Simulation summary

With TASK, we obtain for V on Si's site near the interface of SiO2 on the polar faces of 4H-SiC (1.3 Å into the 4H-SiC from interface 2, the C face, (000-1), of 4H-SiC against SiO2, at a site bonded to 4 C) (remark: one site in one model; a metastable level in HSE06; includes a wider rearrangement of the stack; not converged with the cell's size) a (-1/-2) charge transition level above the VBM of 4H-SiC of 2.85 eV.